DFT results

With hybrid DFT (HSE06), we obtain for Cr on La's site in hexagonal La2O3 (space group P-3m1) (charge 0, spin 3/2, about Cs symmetry, nucleus: La with 7 O at 2.37 to 2.77 Å, 3.89 Å from the atom with the most spin, mean of 2 alike) (remark: hardly checked against measurements for such a metal; the isotropic part lacks core polarization) a principal ¹³⁹La hyperfine value (smallest in size) of -0.91 MHz, a principal ¹³⁹La hyperfine value (middle in size) of -1.30 MHz and a principal ¹³⁹La hyperfine value (largest in size) of -1.63 MHz.